DFT results

r2SCAN+D3(BJ) run on tetragonal Mg6SnAl (P4/mmm), biaxially strained by +1% in the (100) plane finished: near-Fermi-level density of states (DOS, window half-width ≈ 0.2 eV) = 0.396 states/eV per atom
MS-PBEl run on trigonal La2Cu6In (P-3m1), cell parameters taken from La2Cu6Al finished: near-Fermi-level density of states (DOS, window half-width ≈ 0.2 eV) = 0.518 states/eV per atom
DFT-PBEsol run on AuCuIn2Bi4 (P3m1) finished: near-Fermi-level density of states (DOS, window half-width ≈ 0.2 eV) = 0.488 states/eV per atom
DFT (r2SCAN) run on MgHg2Se3 (P-3m1) finished: near-Fermi-level density of states (DOS, window half-width ≈ 0.2 eV) = 0.389 states/eV per atom
DFT (r2SCAN) run on cubic TaNb3C4 (Pm-3m) finished: near-Fermi-level density of states (DOS, window half-width ≈ 0.2 eV) = 0.332 states/eV per atom
SOGGA run on tetragonal ScTiCu4 (P4/mmm) finished: near-Fermi-level density of states (DOS, window half-width ≈ 0.2 eV) = 0.442 states/eV per atom, spin polarisation of the electronic states near the Fermi level = 13.80 %, maximum local spin moment = 0.222 Bohr magnetons
TPSS run on Mo4CoRh (F-43m), on the lattice of Cr4CoRh finished: near-Fermi-level density of states (DOS, window half-width ≈ 0.2 eV) = 0.654 states/eV per atom
DFT-PBEsol run on orthorhombic W2B3 (Imm2), biaxially strained by -0.5% in the (100) plane finished: near-Fermi-level density of states (DOS, window half-width ≈ 0.2 eV) = 0.258 states/eV per atom, strain energy = 1.098 meV per atom, average in-plane stress (σxx + σyy)/2 (tensile > 0) = -3.549 GPa
DFT (LDA) run on tetragonal Ru4Pd4Ni (I4/mmm), +3% [001] uniaxial strain, lateral dimensions fixed finished: near-Fermi-level density of states (DOS, window half-width ≈ 0.2 eV) = 1.545 states/eV per atom
LDA (VWN) run on orthorhombic ScRh4Al3 (Pmmm), cell parameters taken from ScRh4Ga3 finished: near-Fermi-level density of states (DOS, window half-width ≈ 0.2 eV) = 0.290 states/eV per atom
TM run on hexagonal Zr3NiGa2Al3 (P-62m) finished: near-Fermi-level density of states (DOS, window half-width ≈ 0.2 eV) = 0.727 states/eV per atom
DFT (r2SCAN) run on rhombohedral Ta2W4Mo (R-3m), uniaxially strained by +2.4% along [0001] finished: near-Fermi-level density of states (DOS, window half-width ≈ 0.2 eV) = 0.332 states/eV per atom, strain energy = 6.568 meV per atom, σ (uniaxial, tension positive) = 5.414 GPa
DFT (r2SCAN) run on rhombohedral Ba2Pd6GaAs (R-3m), uniaxially strained by -0.5% along [0001] (remark: doubtful: the average over energy may be far from the value at the Fermi level itself, and can even change the other way) finished: near-Fermi-level density of states (DOS, window half-width ≈ 0.2 eV) = 0.287 states/eV per atom
DFT (r2SCAN) run on cubic ZrPdCuTl (F-43m), cell parameters taken from ZrPdAuTl finished: near-Fermi-level density of states (DOS, window half-width ≈ 0.2 eV) = 0.400 states/eV per atom, average electron speed at the Fermi level = 5.140 10⁵ m/s
HSE12+SOC run on orthorhombic Ca2Al3Ga5 (C222) finished: near-Fermi-level density of states (DOS, window half-width ≈ 0.2 eV) = 0.186 states/eV per atom
SCAN+rVV10 run on Rh5Cu2 (Immm), +2.4% uniaxial strain along [001] (remark: doubtful: the average over energy may be far from the value at the Fermi level itself, and can even change the other way) finished: near-Fermi-level density of states (DOS, window half-width ≈ 0.2 eV) = 1.231 states/eV per atom
mTASK run on orthorhombic AlB2N2Sb (Imm2), cell parameters taken from AlB2N2As finished: near-Fermi-level density of states (DOS, window half-width ≈ 0.2 eV) = 0.153 states/eV per atom
hybrid DFT (HSE06) run on hexagonal Be2Hf (P6/mmm), uniaxially strained by +2.25% along [11-20] finished: near-Fermi-level density of states (DOS, window half-width ≈ 0.2 eV) = 0.386 states/eV per atom, average electron speed at the Fermi level = 6.918 10⁵ m/s, strain energy = 5.056 meV per atom, σ (uniaxial, tension positive) = 5.306 GPa
optPBE-vdW run on FeCoNi2 (I4/mmm), -2.4% biaxial strain in the (001) plane finished: near-Fermi-level density of states (DOS, window half-width ≈ 0.2 eV) = 0.607 states/eV per atom, average electron speed at the Fermi level = 3.660 10⁵ m/s, spin polarisation of the electronic states near the Fermi level = -44.36 %, maximum local spin moment = 2.682 Bohr magnetons, strain energy = 13.92 meV per atom, average in-plane stress (σxx + σyy)/2 (tensile > 0) = -8.599 GPa
DFT-PBEsol run on hexagonal CsFeI3 (P63/mmc), ferromagnetic finished: near-Fermi-level density of states (DOS, window half-width ≈ 0.2 eV) = 1.131 states/eV per atom, spin polarisation of the electronic states near the Fermi level = -99.95 %, maximum local spin moment = 3.412 Bohr magnetons
DFT (r2SCAN) run on Pt2Cd2SeTe3 (I4/mmm) finished: near-Fermi-level density of states (DOS, window half-width ≈ 0.2 eV) = 0.410 states/eV per atom
DFT-PBEsol run on Sn3Bi4 (P-43m), at 2 GPa finished: near-Fermi-level density of states (DOS, window half-width ≈ 0.2 eV) = 0.179 states/eV per atom
hybrid DFT (HSE06) run on rhombohedral Y4SeO2 (R-3m), ε_biax = +1% in the (11-20) plane, all other strains zero finished: near-Fermi-level density of states (DOS, window half-width ≈ 0.2 eV) = 0.319 states/eV per atom, strain energy = 2.579 meV per atom, average in-plane stress (σxx + σyy)/2 (tensile > 0) = 2.053 GPa
DFT (r2SCAN) run on cubic PbNbO3 (Pm-3m), cell parameters taken from PbTiO3 finished: near-Fermi-level density of states (DOS, window half-width ≈ 0.2 eV) = 0.359 states/eV per atom